Calculations on PdPt3Se8 (R-3m) (+3.6% shear strain between [11-20] and [0001]) with r2SCAN+D3(BJ) yield a density of states N(E) averaged over approximately EF ± 0.4 eV of 0.133 states/eV per atom, a strain energy of 0.710 meV atom⁻¹ and a tangential stress of 0.268 GPa. With r2SCAN meta-GGA, we obtain for NbCrMo2C2N2 (P-3m1) (+3% uniaxial strain along [11-20]) a density of states N(E) averaged over approximately EF ± 0.4 eV of 0.405 states/eV per atom, a strain energy of 12.87 meV atom⁻¹ and a uniaxial stress (tension positive) of 13.69 GPa. With HSE06 hybrid DFT, we obtain for GaB5N3P3 (Cm) a density of states N(E) averaged over approximately EF ± 0.4 eV of 0.116 states/eV per atom. Calculations on Ce4Ba3O9 (R3) with PBEsol+SOC yield a density of states N(E) averaged over approximately EF ± 0.4 eV of 1.205 states/eV per atom, a largest single-site spin moment (m_max) of 0.874 Bohr magnetons and a largest orbital moment magnitude on any atom of 0.486 Bohr magnetons. Calculations on Sc6As3Sb2Bi (C2/m) with DFT (PBEsol) yield a density of states N(E) averaged over approximately EF ± 0.4 eV of 0.250 states/eV per atom. Calculations on Ni2ZrSi3 (I4/mmm) with optPBE-vdW yield a density of states N(E) averaged over approximately EF ± 0.4 eV of 0.396 states/eV per atom. Calculations on InCuPd (P-6m2) with r2SCAN+rVV10 yield a density of states N(E) averaged over approximately EF ± 0.4 eV of 0.321 states/eV per atom. Calculations on V3ZrS5Te3 (P3m1) with rev-vdW-DF2 yield a density of states N(E) averaged over approximately EF ± 0.4 eV of 0.695 states/eV per atom, a DOS spin polarization near EF of -14.05 % and a largest single-site spin moment (m_max) of 0.687 Bohr magnetons. Calculations on Nb6V5Ni (Immm) with DFT (PBEsol) yield a density of states N(E) averaged over approximately EF ± 0.4 eV of 1.268 states/eV per atom. Calculations on V2Ta4C3N3 (P3m1) with DFT-LDA yield a density of states N(E) averaged over approximately EF ± 0.4 eV of 0.564 states/eV per atom. With HSE12s, we obtain for Cu2ZnGeTe4 (Ama2) a density of states N(E) averaged over approximately EF ± 0.4 eV of 0.238 states/eV per atom. With LAK, we obtain for Hf2WTiO8 (C222) a density of states N(E) averaged over approximately EF ± 0.4 eV of 0.229 states/eV per atom, a DOS spin polarization near EF of 91.55 % and a largest single-site spin moment (m_max) of 1.512 Bohr magnetons.